Simulation summary

Na3FeO3 [P21/c, no. 14] was studied in Boltzmann equation in r2SCAN (remark: without scattering by spins), where its κph anisotropy (most conductive over least conductive direction) at T = 300 K in r2SCAN equals 1.59, its smallest principal value of the lattice thermal conductivity tensor at 300 K calculated with the r²SCAN functional equals 2.32 W/m·K and its direction-averaged lattice contribution to the thermal conductivity at 300 K from Boltzmann transport theory at the r2SCAN level equals 2.94 W/m·K.
HgCd5O6 [C2/m, no. 12] was studied in Boltzmann equation in r2SCAN (remark: without scattering by electrons), where its κph anisotropy (most conductive over least conductive direction) at T = 300 K in r2SCAN equals 1.07, its smallest principal value of the lattice thermal conductivity tensor at 300 K calculated with the r²SCAN functional equals 3.93 W/m·K and its direction-averaged lattice contribution to the thermal conductivity at 300 K from Boltzmann transport theory at the r2SCAN level equals 4.04 W/m·K.
Within Boltzmann equation in r2SCAN, Mg2ZnTe3 [Cc, no. 9] is found to have a κph anisotropy (most conductive over least conductive direction) at T = 300 K in r2SCAN of 1.12, a smallest principal value of the lattice thermal conductivity tensor at 300 K calculated with the r²SCAN functional of 10.25 W/m·K, an average frequency-normalised phonon broadening at 300 K at the r2SCAN level of 0.9 % and a direction-averaged lattice contribution to the thermal conductivity at 300 K from Boltzmann transport theory at the r2SCAN level of 10.74 W/m·K.
SrRuO4 [I41/a] was studied in Boltzmann equation in r2SCAN (remark: without scattering by spins), where its κph anisotropy (most conductive over least conductive direction) at T = 300 K in r2SCAN equals 1.15, its smallest principal value of the lattice thermal conductivity tensor at 300 K calculated with the r²SCAN functional equals 1.64 W/m·K and its direction-averaged lattice contribution to the thermal conductivity at 300 K from Boltzmann transport theory at the r2SCAN level equals 1.81 W/m·K.